Simulation summary

Task: estimate the PBEsol result for a silicon substitutional on carbon in Lu6ZnSnC2 in P4/mmm (1 of 6 replaced) (remark: doubtful).
Answer: substitutional energy 2.58 eV

Q: What does AM05 give for a mercury substitutional on aluminum in ordered Al0.25In0.75P in P-43m (1 of 4 replaced) (remark: doubtful: it includes the strain energy of another functional's geometry)?
A: The substitutional energy is 1.91 eV.

Q: What does PET-OMat-S (machine-learned potential) give for a carbon substitutional on nitrogen (next to 2 Hf and 4 Ti) in ordered Hf0.5Ti0.5N in Pmmm (in-plane biaxial strain of +0.5%, (100) orientation (pseudocubic {110}), 1-in-16 substitution)?
A: The substitutional energy is 1.44 eV.

Task: estimate the SevenNet-0+D3(BJ) (machine-learned potential) result for an oxygen substitutional on nitrogen (site 5 of 6) in ScInAlN3 in P3m1 (1 of 24 replaced).
Answer: substitutional energy -2.74 eV